| formula | case | method | remark | result |
|---|---|---|---|---|
| otherwise H-terminated Si(001)-2×1 | band of the Si-Cl stretch of Cl bonded to Si (mixed with the antisymmetric Si-C stretch of C bonded to four Si; skeletal bend at C bonded to four Si; the higher in wavenumber of 2 such; one mode per cell) at the reacting site after the step SiH2Cl2(g) → SiH2Cl* + Cl* (at the two atoms of one dimer (bare Si and bare C)), 2.4 nm² cell | GGA-PBEsol | not checked against measurements; the product may have lower forms; rough, from few k-points | absolute IR intensity A per cell (E ∥ surface, both directions summed) 220 km/mol |
| Q³ α-cristobalite SiO2(101) surface (4.9 SiOH nm⁻²) | band of the Si-O stretch of OH bonded to Si (mixed with the bend of OH bonded to Si; motion of the slab's own bonds; 4 modes per cell) at the reacting site before the step O-H* + SiH2I2 → O-SiH2I* + HI, 1.6 nm² cell | r2SCAN+rVV10 | not checked against measurements | out-of-plane IR intensity per cell 370 km/mol |